Computed values

At the DFT-r2SCAN level, Ir as a dilute alloying solute in GaTi₃N₂ (P6₃/mmc, #194) shows a solution energy of Ir of -0.54 eV, a solution energy of Ir at the solubility limit of 0.80 eV and an Ir solute misfit volume ΔV of -0.7 Å³.

At the DFT-r2SCAN level, Ir as a dilute alloying solute in ordered Hf₀.₈Zr₀.₂N (I4/m, #87) shows a solution energy of Ir of 2.62 eV, a solution energy of Ir at the solubility limit of 3.05 eV and an Ir solute misfit volume ΔV of 5.9 Å³.

According to DFT-r2SCAN, Ir as a dilute alloying solute in Ta₄NbC₄ (I4/m, #87) has a solution energy of Ir of 1.25 eV, a solution energy of Ir at the solubility limit of 2.03 eV and an Ir solute misfit volume ΔV of -1.4 Å³.

At the DFT-r2SCAN level, Ir as a dilute alloying solute in C54 TiSi₂ (Fddd, #70) shows a solution energy of Ir of -0.88 eV, a solution energy of Ir at the solubility limit of 0.90 eV, an Ir solute misfit volume ΔV of -4.7 Å³ and a solute–vacancy binding energy of iridium of 0.76 eV.

According to DFT-r2SCAN, a dilute Ir solute in Ti2WRh9 (R3m) has a solution energy of Ir of -0.52 eV, a solution energy of Ir at the solubility limit of -0.03 eV and an Ir solute misfit volume ΔV of 0.5 Å³.